Simulation summary

We ran GGA-PBEsol on o-HfO₂ (Pbcn) (ε_xx = ε_yy = +1% referred to the polar phase's (001) plane, this phase's own lowest-energy orientation) (remark: not checked against measurements) and found that its energy relative to the polar Pca21 film is 97.1 meV per formula unit.